Calculated properties

Compound & Space group & Case & Theory & Remark & E$_{f}$ [eV] \\
\hline
tin telluride (Sn$_{3}$Te$_{4}$) & R$\bar{3}$m & neutral $\mathrm{Ne_{i}}$, tin-rich, 28 atoms/cell & MS2 & doubtful: it includes the strain energy of another functional's geometry & 0.52 \\
intermetallic Sc$_{2}$Pd$_{3}$Al & P$\bar{3}$m1 & neutral $\mathrm{V_{Pd}}$ (next to 1 Al, 6 Pd and 7 Sc), supercell size: 48 atoms, reference: pure elements & MACE-MPA-0 (machine-learned potential) & - & 2.09 \\
chromium indium silicide (Cr$_{6}$InSi) & Pm$\bar{3}$ & neutral $\mathrm{Si_{In}}$, supercell size: 32 atoms, reference: pure elements & DFT-r2SCAN & doubtful & -2.57 \\
strontium platinum aluminum silicide (Sr$_{2}$Pt$_{4}$AlSi$_{3}$) & P$\bar{4}$m2 & neutral $\mathrm{V_{Pt}}$ (site 3 of 3), supercell size: 30 atoms, reference: pure elements & DFT-r2SCAN & - & 2.88 \\
Sn$_{3}$Ge$_{3}$Si & P1 & neutral $\mathrm{V_{Si}}$ (site 1 of 2), supercell size: 42 atoms, reference: pure elements & DFT (LDA) & doubtful: it includes the strain energy of another functional's geometry & 1.88 \\
intermetallic RuCu$_{2}$Al$_{3}$ & P4/mmm & neutral $\mathrm{V_{Ru}}$, supercell size: 24 atoms, reference: pure elements & r²SCAN+SOC & - & 2.26 \\
intermetallic Ba$_{3}$CaAu & Pm$\bar{3}$m & neutral $\mathrm{Ba_{i}}$, supercell size: 35 atoms, reference: pure elements & MS-B86bl & doubtful: it includes the strain energy of another functional's geometry & -0.01 \\
Sc4Se3S & Cmmm & neutral Se vacancy (site 2 of 2), 32-atom cell, from the pure elements & DFT-r2SCAN & - & 4.11 \\
intermetallic VWIr$_{2}$ & P4/mmm & neutral $\mathrm{Ir_{V}}$, supercell size: 32 atoms, reference: pure elements & optB88-vdW & doubtful: it includes the strain energy of another functional's geometry & 0.35 \\
intermetallic TiCo$_{3}$Al$_{2}$ & Cmmm & neutral $\mathrm{Ti_{Al}}$ (site 3 of 3), supercell size: 36 atoms, reference: pure elements & DFT-PBEsol & - & 0.44 \\
Ga$_{3}$SiCN$_{3}$ & Pm & neutral $\mathrm{N_{Ga}}$ (site 1 of 3), supercell size: 32 atoms, reference: pure elements & DFT-PBEsol & - & 6.33 \\
hafnium iridium germanide (HfIrGe) & P6$_{3}$mc & neutral $\mathrm{V_{Hf}}$, supercell size: 36 atoms, reference: pure elements & BEEF-vdW & doubtful: it includes the strain energy of another functional's geometry & 2.93 \\
platinum bismuth selenide (PtBi$_{2}$Se) & R$\bar{3}$m & neutral $\mathrm{V_{Se}}$, supercell size: 28 atoms, reference: pure elements & AM05 & doubtful: it includes the strain energy of another functional's geometry & 1.05 \\
zircon-type LuCrO$_{4}$ & - & neutral $\mathrm{V_{Cr}}$, supercell size: 36 atoms, reference: pure elements & DFT-PBEsol & - & 9.13 \\
intermetallic ZrVPt$_{6}$ & P4/mmm & neutral $\mathrm{Va_{Zr}}$, supercell size: 32 atoms, reference: pure elements & PET-OMat-S (machine-learned potential) & - & 3.78 \\
SrPdRhGe2 & P4/nmm & neutral Ge-on-Pd antisite, 30-atom cell, from the pure elements & SG4 & doubtful: it includes the strain energy of another functional's geometry & 0.50 \\
InAl$_{5}$N$_{4}$As$_{2}$ & R3 & neutral $\mathrm{V_{As}}$ (next to 4 Al), supercell size: 48 atoms, reference: pure elements & MACE-MPA-0 (machine-learned potential) & - & 2.41 \\
intermetallic Pd$_{4}$In$_{3}$Al & R3 & neutral $\mathrm{V_{Al}}$, supercell size: 32 atoms, reference: pure elements & DFT-HSE06 & doubtful: it includes the strain energy of another functional's geometry & 2.79 \\
Y2PtNi3Si4 & P-4m2 & neutral Y vacancy, 30-atom cell, from the pure elements & DFT-PBEsol & - & 4.83 \\
intermetallic Pd$_{5}$Al$_{6}$ & C2/m & neutral $\mathrm{V_{Pd}}$ (site 1 of 3), aluminum-rich, 33 atoms/cell & MS0 & doubtful: it includes the strain energy of another functional's geometry & 0.50 \\
In3Ga3STe5 & - & neutral Te-on-S antisite in a sheet, 60-atom cell, from the pure elements & DFT (LDA) & doubtful: it includes the strain energy of another functional's geometry & 0.45 \\
Rb$_{2}$GeClBr$_{3}$ & Immm & neutral $\mathrm{V_{Br}}$ (6-fold site), supercell size: 35 atoms, reference: pure elements & vdW-DF2 & doubtful: it includes the strain energy of another functional's geometry & 2.33 \\
intermetallic La$_{2}$Ir$_{3}$CuAl$_{4}$ & C222 & neutral $\mathrm{Cu_{Al}}$ (site 1 of 3), supercell size: 30 atoms, reference: pure elements & PET-OMAD-S (machine-learned potential) & - & 1.30 \\
Sc4Pd2AuAg & R-3m & neutral Pd-on-Au antisite, 32-atom cell, from the pure elements & SevenNet-0 (machine-learned potential) & - & -0.16 \\
hafnium zirconium nitride (Hf$_{7}$ZrN$_{8}$) & P$\bar{1}$ & neutral $\mathrm{V_{Hf}}$ (site 4 of 4), supercell size: 32 atoms, reference: pure elements & PET-OMAD-S (machine-learned potential) & - & 2.29 \\
intermetallic RuPt$_{2}$CuAl$_{8}$ & P422 & neutral $\mathrm{V_{Pt}}$ (next to 8 Al and 2 Cu), supercell size: 24 atoms, reference: pure elements & SevenNet-l3i5 (machine-learned potential) & - & 2.67 \\
gallium aluminum phosphide (Ga$_{3}$AlP$_{4}$) & I2$_{1}$2$_{1}$2$_{1}$ & neutral $\mathrm{Ga_{Al}}$, supercell size: 32 atoms, reference: pure elements & DFT-HSE06 & doubtful: it includes the strain energy of another functional's geometry & 0.43 \\
Zr5NbCN5 & P4/mmm & neutral N vacancy (next to 1 Nb and 5 Zr), 48-atom cell, from the pure elements & DFT-r2SCAN & - & 3.35 \\
intermetallic HfCuAl$_{5}$ & P4/mmm & neutral $\mathrm{B_{i}}$, supercell size: 28 atoms, reference: pure elements & rev-vdW-DF2 & doubtful: it includes the strain energy of another functional's geometry & 1.10 \\
niobium tungsten vanadium carbide (Nb$_{3}$WV$_{2}$C$_{6}$) & Pm & neutral $\mathrm{Va_{Nb}}$ (site 3 of 3), supercell size: 24 atoms, reference: pure elements & OFR2 & doubtful: it includes the strain energy of another functional's geometry & 4.04 \\
intermetallic ZrCuAl$_{2}$ & P4/mmm & neutral $\mathrm{Zr_{Cu}}$, supercell size: 32 atoms, reference: pure elements & SG4 & doubtful: it includes the strain energy of another functional's geometry & 0.66 \\
nickel vanadium oxide (NiV$_{2}$O$_{6}$) & C2/c & neutral $\mathrm{O_{i}}$, supercell size: 36 atoms, reference: pure elements & DFT (LDA) & doubtful: it includes the strain energy of another functional's geometry & 0.55 \\